At the r²SCAN level, the 155Gd Mössbauer parameters of GdAgGe (P-62m) shows an isomer shift against a source in SmPd3 (Gd) of 0.48 mm/s and a field gradient's asymmetry (Gd) of 0.43.

At the r²SCAN level, the 155Gd Mössbauer parameters of GdAuSe2 (P-421m) shows an isomer shift against a source in SmPd3 (Gd) of 0.56 mm/s, a quadrupole coupling (Gd) of -2.89 mm/s, a field gradient Vzz (Gd) of -6.56 ×10²¹ V/m² and a field gradient's asymmetry (Gd) of 0.66.

According to r²SCAN, the 155Gd Mössbauer spectrum of GdCrOSe2 (C2/m) has an isomer shift against a source in SmPd3 (Gd) of 0.59 mm/s, a quadrupole coupling (Gd) of 8.07 mm/s, a field gradient Vzz (Gd) of 18.3 ×10²¹ V/m² and a field gradient's asymmetry (Gd) of 0.12.

According to r2SCAN+rVV10, the 155Gd Mössbauer parameters of Gd3Au3Bi4 (I-43d) has an isomer shift against a source in SmPd3 (Gd) of 0.58 mm/s, a quadrupole coupling (Gd) of 2.01 mm/s and a field gradient Vzz (Gd) of 4.56 ×10²¹ V/m².

At the r²SCAN level, the 155Gd Mössbauer parameters of Gd2(CO3)3 (I213) shows an isomer shift against a source in SmPd3 (Gd) of 0.62 mm/s, a quadrupole coupling (Gd) of 3.70 mm/s, a field gradient Vzz (Gd) of 8.40 ×10²¹ V/m² and a field gradient's asymmetry (Gd) of 0.00.

At the r²SCAN level, the 155Gd Mössbauer parameters of Gd3BiRh4O14 (R-3m) shows an isomer shift against a source in SmPd3 (Gd) of 0.51 mm/s, a quadrupole coupling (Gd) of -10.11 mm/s, a field gradient Vzz (Gd) of -23.0 ×10²¹ V/m² and a field gradient's asymmetry (Gd) of 0.12.

At the r²SCAN level, the 155Gd Mössbauer parameters of Gd2MgCrO6 (P-1) shows an isomer shift against a source in SmPd3 (Gd) of 0.56 mm/s, a quadrupole coupling (Gd) of -7.15 mm/s, a field gradient Vzz (Gd) of -16.3 ×10²¹ V/m² and a field gradient's asymmetry (Gd) of 0.51.

At the r²SCAN level, the 155Gd Mössbauer parameters of CsGdMnO3 (Cmcm) shows an isomer shift against a source in SmPd3 (Gd) of 0.51 mm/s, a quadrupole coupling (Gd) of 8.75 mm/s, a field gradient Vzz (Gd) of 19.9 ×10²¹ V/m² and a field gradient's asymmetry (Gd) of 0.53.